NaSr2ReH6 (Fm-3m); r2SCAN meta-GGA; total magnetic moment per atom: 0.00 μB/atom